Computed values

| Formula | Space group | Method | Cell volume per atom [Å3/atom] |
|---|---|---|---|
| HoGa6 | P4/nbm | r²SCAN | 18.6 |